Calculated properties

C6Br4O6Ru2 (C2/m) by r2SCAN+D3(BJ) -> shortest distance from Ru to its first shell of neighbours 1.879 Å, longest distance from Ru to its first shell of neighbours 1.904 Å